β-Si3N4(10-10) with NH2 and NH coverages of 4.5 and 4.5 nm⁻², recoil ejection of Si(NH2) from the surface, recoil: 18.95 eV to whole Si(NH2), direction: outward normal, Si-N bonds to surface: 3, depth of group's Si below highest atom: 2.23 Å, cell: 1.32 nm², temperature: 0 K, one trajectory
functional: r²SCAN molecular dynamics
kinetic energy of Si(NH2) along the surface normal at t = 5.92 fs: 16.59 eV
kinetic energy of Si(NH2) along the surface normal at t = 11.97 fs: 12.14 eV
kinetic energy of Si(NH2) along the surface normal at t = 19.59 fs: 7.61 eV
kinetic energy of Si(NH2) along the surface normal at t = 29.4 fs: 5.15 eV
kinetic energy of Si(NH2) along the surface normal at t = 40.43 fs: 4.52 eV
kinetic energy of Si(NH2) along the surface normal at t = 52.43 fs: 3.76 eV